First-principles data

Q: What does r²SCAN give for self-trapped holes (a peroxide at charge +2) in amorphous InGaZnO4 of low density (5.53 g/cm³) (on atoms within a few Å of an O site at the top of the valence band, originally bonded to Ga at 1.95 Å, Zn at 1.97 Å, Zn at 2.04 Å, Zn at 2.08 Å) (remark: a learned potential made the glass; not checked against measurements, and a related check on crystals missed; a single hole may be bound too weakly; one site in one model; includes a lasting rearrangement of the glass; a lower form of another sort isn't counted; the holes would rather be in the valence band)?
A: The charge-state transition level (0/+) under the CBM is 1.65 eV and the charge-state transition level (0/+) referenced to the VBM is -0.38 eV.

Q: What does HSE give for interstitial H in amorphous In-Sn-Zn oxide (In:Sn:Zn = 3:1:2) (145-atom sample no. 2) (remark: a learned potential made the glass; not checked against measurements; the RPA puts such levels lower in energy)?
A: The E_CBM − ε(+1/-1) for the lowest-energy site at each q (hydride only at q = -1) is -1.16 eV and the (+1/-1) charge transition level below the conduction band minimum, between the most stable site of each charge state is -0.75 eV.

Q: What does HSE give for an O vacancy in amorphous In-Si-Zn oxide (In:Si:Zn = 3:1:2) (mean over 3 sites with 2 In + 1 Si around the O site) (remark: a learned potential made the glass; not checked against measurements; the RPA puts such levels lower in energy; leaves out sites that trap nothing; some of its traps are shallow in r2SCAN, and may ionise in a larger cell)?
A: The E_CBM − ε(+2/0), with any energy-lowering hop made in each charge state is -0.44 eV.

Q: What does HISS give for F on O's site in amorphous In-Zn oxide (In:Zn = 1:5) (at an O site originally bonded to Zn at 1.93 Å, Zn at 1.99 Å, Zn at 2.04 Å, Zn at 2.07 Å) (remark: a learned potential made the glass; not checked against measurements; one site in one model; one of its charges may have a lower form; in a larger cell the conduction band may take its electrons)?
A: The charge-state transition level (-/+) under the CBM is -1.45 eV.

Q: What does HSE give for amorphous indium tungsten oxide (In:W = 5:1 in atomic ratio) with interstitial hydrogen (165-atom cell, configuration 4) (remark: a learned potential made the glass; not checked against measurements; the RPA puts such levels lower in energy)?
A: The E_CBM − ε(+1/-1) for the lowest-energy site at each q (hydride only at q = -1) is -0.76 eV and the (+1/-1) charge transition level below the conduction band minimum, between the most stable site of each charge state is -0.20 eV.

Q: What does HSE give for Li on Mo's site in 2H-MoS2 (P63/mmc) (remark: a lower state may be missing)?
A: The charge-state transition level (2-/-) under the CBM is 0.47 eV.

Task: estimate the DD-PBE0 result for amorphous tin zinc oxide (Sn:Zn = 1:1 in atomic ratio) with interstitial hydrogen (155-atom cell, configuration 1) (remark: a learned potential made the glass; not checked against measurements).
Answer: E_CBM − ε(+1/-1) for the lowest-energy site at each q (hydride only at q = -1) -0.76 eV and (+1/-1) charge transition level below the conduction band minimum, between the most stable site of each charge state -0.15 eV

Q: What does r²SCAN give for amorphous indium zinc oxide (In:Zn = 2:1 in atomic ratio) with interstitial oxygen (at a site where it rests at charge 0 as a peroxide ion, with O bonded to In at 2.16 Å, In at 2.36 Å, In at 2.43 Å, In at 2.57 Å, and O bonded to In at 2.20 Å, In at 2.31 Å) (remark: a learned potential made the glass; not checked against measurements, and a related check on crystals missed; a single hole may be bound too weakly; one site in one model; a lower form of another sort isn't counted)?
A: The charge-state transition level (2-/-) under the CBM is 0.77 eV and the charge-state transition level (2-/-) referenced to the VBM is 0.05 eV.